| formula | symmetry | system | theory | remark | result |
|---|---|---|---|---|---|
| Sc3Ni4Si4 | Immm | crystal structure from r²SCAN, cell edges a, b, c in order of increasing length | HSE06 | - | ρ₀λ product along a (constant mean free path approximation) 19.4 ×10⁻¹⁶ Ω m²; ρ₀λ product along b (constant mean free path approximation) 39.6 ×10⁻¹⁶ Ω m²; resistivity–mean free path product for transport along c, constant-λ approximation 29.9 ×10⁻¹⁶ Ω m²; resistivity times electron mean free path (same λ for all states, from the directional mean of the conductivity) 27.2 ×10⁻¹⁶ Ω m² |
| Hf3Nb2Ga3 | P6_3/mcm | geometry optimized at the r²SCAN level | r2SCAN | - | ρ₀λ product along a (constant mean free path approximation) 34.6 ×10⁻¹⁶ Ω m²; resistivity–mean free path product for transport along c, constant-λ approximation 26.1 ×10⁻¹⁶ Ω m²; resistivity times electron mean free path (same λ for all states, from the directional mean of the conductivity) 31.2 ×10⁻¹⁶ Ω m² |
| antiperovskite Sc3AlC | Pm-3m | geometry optimized at the r²SCAN level | PBEsol | its Fermi surface is small, so slight doping could change this greatly | ρ₀λ product (constant mean free path approximation) 185 ×10⁻¹⁶ Ω m² |
| Hf2Ga | I4/mcm | geometry optimized at the r²SCAN level | r2SCAN | - | ρ₀λ product along a (constant mean free path approximation) 15.3 ×10⁻¹⁶ Ω m²; resistivity–mean free path product for transport along c, constant-λ approximation 8.22 ×10⁻¹⁶ Ω m²; resistivity times electron mean free path (same λ for all states, from the directional mean of the conductivity) 11.9 ×10⁻¹⁶ Ω m² |
| Zr5Ni4Al | P4/m | geometry optimized at the r²SCAN level | HSE06 | - | ρ₀λ product along a (constant mean free path approximation) 29.3 ×10⁻¹⁶ Ω m²; resistivity–mean free path product for transport along c, constant-λ approximation 16.7 ×10⁻¹⁶ Ω m²; resistivity times electron mean free path (same λ for all states, from the directional mean of the conductivity) 23.4 ×10⁻¹⁶ Ω m² |
| W5Si3 | I4/mcm | - | r2SCAN | not checked against measurements | ρ₀λ product along a (constant mean free path approximation) 14.9 ×10⁻¹⁶ Ω m²; resistivity–mean free path product for transport along c, constant-λ approximation 17.5 ×10⁻¹⁶ Ω m²; direction-averaged ρ₀λ product (constant mean free path approximation) 15.7 ×10⁻¹⁶ Ω m² |
| HfNi2Si2 | I4/mmm | - | RPBE | not checked against measurements | ρ₀λ product along a (constant mean free path approximation) 12.3 ×10⁻¹⁶ Ω m²; resistivity–mean free path product for transport along c, constant-λ approximation 7.39 ×10⁻¹⁶ Ω m²; direction-averaged ρ₀λ product (constant mean free path approximation) 10.0 ×10⁻¹⁶ Ω m² |
| IrGa2 | Cmcm | r2SCAN structure, axes a < c < b | LAK | - | ρ₀λ product along a (constant mean free path approximation) 9.52 ×10⁻¹⁶ Ω m²; ρ₀λ product along b (constant mean free path approximation) 62.0 ×10⁻¹⁶ Ω m²; resistivity–mean free path product for transport along c, constant-λ approximation 55.2 ×10⁻¹⁶ Ω m²; resistivity times electron mean free path (same λ for all states, from the directional mean of the conductivity) 21.5 ×10⁻¹⁶ Ω m² |
| W3Ni2N | P4_132 | geometry optimized at the r²SCAN level | r2SCAN | - | ρ₀λ product (constant mean free path approximation) 37.9 ×10⁻¹⁶ Ω m² |
| RhSi | P21/c | r2SCAN structure, axes a < b < c | HSE06 | its Fermi surface is small, so slight doping could change this greatly | resistivity times electron mean free path (same λ for all states, from the directional mean of the conductivity) 162 ×10⁻¹⁶ Ω m² |
| YPdSi | Pmmn | r²SCAN meta-GGA geometry, axes labelled b, c, a from longest to shortest | LAK | - | ρ₀λ product along a (constant mean free path approximation) 17.3 ×10⁻¹⁶ Ω m²; ρ₀λ product along b (constant mean free path approximation) 28.6 ×10⁻¹⁶ Ω m²; resistivity–mean free path product for transport along c, constant-λ approximation 42.8 ×10⁻¹⁶ Ω m²; resistivity times electron mean free path (same λ for all states, from the directional mean of the conductivity) 25.9 ×10⁻¹⁶ Ω m² |
| LiIr3 | Imm2 | r²SCAN meta-GGA geometry, axes labelled b, c, a from longest to shortest | PBEsol | - | ρ₀λ product along a (constant mean free path approximation) 5.54 ×10⁻¹⁶ Ω m²; ρ₀λ product along b (constant mean free path approximation) 10.7 ×10⁻¹⁶ Ω m²; resistivity–mean free path product for transport along c, constant-λ approximation 8.56 ×10⁻¹⁶ Ω m²; resistivity times electron mean free path (same λ for all states, from the directional mean of the conductivity) 7.69 ×10⁻¹⁶ Ω m² |
| RbAu5 | P6/mmm | r2SCAN structure | r2SCAN | - | ρ₀λ product along a (constant mean free path approximation) 23.2 ×10⁻¹⁶ Ω m²; resistivity–mean free path product for transport along c, constant-λ approximation 14.1 ×10⁻¹⁶ Ω m²; resistivity times electron mean free path (same λ for all states, from the directional mean of the conductivity) 19.1 ×10⁻¹⁶ Ω m² |
| Y4Co3Ga16 | P4/mmm | geometry optimized at the r²SCAN level | LAK | - | ρ₀λ product along a (constant mean free path approximation) 30.3 ×10⁻¹⁶ Ω m²; resistivity–mean free path product for transport along c, constant-λ approximation 112 ×10⁻¹⁶ Ω m²; resistivity times electron mean free path (same λ for all states, from the directional mean of the conductivity) 40.0 ×10⁻¹⁶ Ω m² |
| ZrPdSb | Pnma | after r2SCAN structural relaxation, unit cell with b < a < c | r2SCAN + spin-orbit coupling | - | ρ₀λ product along a (constant mean free path approximation) 21.5 ×10⁻¹⁶ Ω m²; ρ₀λ product along b (constant mean free path approximation) 39.0 ×10⁻¹⁶ Ω m²; resistivity–mean free path product for transport along c, constant-λ approximation 29.1 ×10⁻¹⁶ Ω m²; resistivity times electron mean free path (same λ for all states, from the directional mean of the conductivity) 28.1 ×10⁻¹⁶ Ω m² |
| Cu3Al | Pmmn | r²SCAN meta-GGA geometry, axes labelled b, c, a from longest to shortest | r2SCAN | - | ρ₀λ product along a (constant mean free path approximation) 6.80 ×10⁻¹⁶ Ω m²; ρ₀λ product along b (constant mean free path approximation) 8.56 ×10⁻¹⁶ Ω m²; resistivity–mean free path product for transport along c, constant-λ approximation 7.93 ×10⁻¹⁶ Ω m²; resistivity times electron mean free path (same λ for all states, from the directional mean of the conductivity) 7.69 ×10⁻¹⁶ Ω m² |